[LAK on r²SCAN geometries] amorphous ternary oxide containing gallium and zinc in a mole ratio of 1 to 5, 78 O atoms, defect-free, quenched sample 3 (remark: such values missed their lab check; a learned potential made the glass): mean absolute C_Q(¹⁷O) (all sites) = 2.77 MHz, mean absolute value of C_Q (e²qQ/h) for ¹⁷O at the 16 sites bound to 3 metal centres = 4.24 MHz, mean absolute value of C_Q (e²qQ/h) for ¹⁷O at the 60 sites bound to 4 metal centres = 2.38 MHz